First-principles data

Crystal & System & Theory & Mean distance between bonded cobalt and oxygen atoms [Å] & Mean distance between bonded cobalt and sulfur atoms [Å] & Shortest intermolecular C···H distance [Å] & Shortest intermolecular S···H distance [Å] & Shortest intermolecular N···H distance [Å] \\
\hline
solid Co(C6H12N3OS)3 (C6H12N3OS has SMILES CN(C)C(=O)N=C([S-])N(C)C) & molecular crystal, space group P21/c, Z = 4 in the primitive cell & rev-vdW-DF2 & 1.939 & 2.197 & 2.63 & 2.75 & 2.54 \\